Computed values

InZr3N2 (P6_3/mmc), (10-10) surface by DFT (PBEsol) => work function 3.47 eV